Calculated properties

Ti2TcFe (Fm-3m); r2SCAN; modulus of rigidity (G): 79 GPa; E: 206 GPa
hexagonal PrPd2In (P63/mmc); r2SCAN; modulus of rigidity (G): 35 GPa; E: 93 GPa
orthorhombic Li2PdO2 (Immm); r2SCAN; modulus of rigidity (G): 48.6 GPa; E: 126 GPa
monoclinic HfTe3 (P21/m); LDA; modulus of rigidity (G): 22 GPa; E: 56 GPa